DFT results

an O vacancy in amorphous InGaZnO4 (cooled at 270 K/ps), mean over sites / HISS (remark: a learned potential made the glass; not checked against measurements; some of its traps are shallow in r2SCAN, and may ionise in a larger cell) / transition level below conduction band (+2/0): 0.17 eV / transition level below conduction band (+2/0, after any downhill hop at each charge): 0.16 eV